DFT results

| Crystal | Space group | Case | Theory | Remark | Result | experimental value |
|---|---|---|---|---|---|---|
| MgSc2Ge2 | P4/mbm | - | PET-OMat-S (machine-learned potential) | - | V/N 20 A^3/atom | - |
| tetragonal Sc3HfCu2 | P4mm, No. 99 | (110) slab, slab thickness = 4.5 Å | MGGAC | - | magnetization M 0.1 μB per atom | - |
| rhombohedral Ga2SnI6 | R3, No. 146 | - | rVV10 | - | enthalpy of formation -0.8 eV per atom | - |
| orthorhombic MoPt2SiGe2 | Pmc2_1, No. 26 | - | GGA-PBEsol | - | V/N 15 A^3/atom | - |
| tetragonal CrP (chromium(III) phosphide) | I4_1md, No. 109 | (100) slab, slab thickness = 7.5 Å | DFT-LDA | - | computed E_gap 0.0 eV | - |
| hexagonal HfNiGe | P6_3mc, No. 186 | - | r²SCAN | - | V/N 15 A^3/atom | - |
| triclinic NbMo3Se6Te2 | P1, No. 1 | bromine substitutional on tellurium (BrTe) (next to 1 Mo and 2 Nb), site fraction 1/4 | rVV10 | doubtful: it relaxed to a cell whose proportions differ from the given one's by over 8% | density of electronic states g(E) within roughly 0.4 eV on either side of the Fermi level 0.235 states/eV per atom | - |
| Sc4Ni4GaSi3 | P2/m | - | HSE | - | enthalpy of formation -0.7 eV per atom | - |
| rhombohedral SrPdZnGa | R3m, No. 160 | neutral strontium monovacancy (VSr), 32-atom host supercell, chemical potentials taken from the elemental phases | GGA-PBEsol | - | ΔEf 2.6 eV | - |
| monoclinic ordered MoSe1.5Te0.5 | Pm, No. 6 | free-standing 2D crystal, 3-layer-thick film | r2SCAN+rVV10 | - | cleavage energy Ecl 0.4 J/m^2 | - |
| hexagonal YNi2Ga | P6_3/mmc, No. 194 | (11-20) slab, slab thickness = 10.2 Å | GGA-PBEsol | - | E_vac − EF 4.1 eV | - |
| trigonal Mn2PtNi9 | P-3m1, No. 164 | (0001) slab, slab thickness = 6.1 Å | GGA-PBEsol | - | surface energy per unit area 2.4 J/m^2 | - |
| SrSnO3 | Imma | Si substituting for Sn, 25% Si | BLYP | - | computed width of the largest electronic gap close to EF 1.184 eV; computed occupied-unoccupied gap 1.184 eV | undoped SrSnO3 (Pnma): band gap 4.0 eV (approximate value) |
| orthorhombic Mo3CP | Cmcm, No. 63 | - | DFT-LDA | doubtful: it includes the strain energy of another functional's geometry | enthalpy of formation -0.3 eV per atom | - |
| trigonal BiSeBr (bismuth selenide bromide) | P3m1, No. 156 | free-standing 2D crystal, 4-layer-thick film | HLE17 | doubtful | CBM depth below vacuum 5.5 eV | - |
| A15 Ta3Au | Pm-3n | Pt substituting for Ta, 1 in 24 | r2SCAN+rVV10 | - | energy of substitution -0.9 eV | - |
| tetragonal LaYAl2 | P4/mmm, No. 123 | gallium substitutional on aluminum (GaAl), site fraction 1/16 | PET-OMat-S (machine-learned potential) | - | energy of substitution -0.4 eV | - |
| rhombohedral In3Te4 | R-3m, No. 166 | chlorine substitutional on tellurium (ClTe) (3-fold site), site fraction 1/16 | r2SCAN+rVV10 | doubtful | energy of substitution -1.2 eV | - |
| tetragonal Y5InSe4 | I4/m, No. 87 | neutral indium antisite on the yttrium site (InY) (next to 2 In and 4 Se), supercell of 30 atoms | HSE | - | density of electronic states g(E) within roughly 0.4 eV on either side of the Fermi level 0.303 states/eV per atom | - |
| hexagonal CaCu2Si | P6_3/mmc, No. 194 | - | DFT-LDA | - | density of electronic states g(E) within roughly 0.2 eV on either side of the Fermi level 0.377 states/eV per atom | - |
| double perovskite strontium aluminum niobate | - | gold substitutional on aluminum (AuAl), site fraction 1/4 | r2SCAN+rVV10 | - | energy of substitution 10.9 eV | - |
| cubic PoSe3 | Im-3m, No. 229 | indium substitutional on polonium (InPo), site fraction 1/16 | r2SCAN+rVV10 | doubtful: the cells may differ in a second way, such as a distortion that only some of them made, so their differences needn't come from the stated change | energy of substitution -1.7 eV | - |
| rhombohedral Pd4Ga3Sn | R3, No. 146 | - | r²SCAN | - | lattice constant a 7.045 angstrom; c-axis lattice parameter 8.799 angstrom; density 9.926 g/cm^3; nearest-neighbor distance averaged over all atoms 2.584 angstrom; average distance from Sn to its 13 nearest neighbors 2.907 angstrom | - |
| Cd3InAlO6 | R3m | neutral Cd vacancy (site 3 of 3), 33-atom cell | r²SCAN | - | average displacement of first-nearest-neighbor atoms away from the defect site 0.045 angstrom; maximum host-atom displacement 0.210 angstrom | - |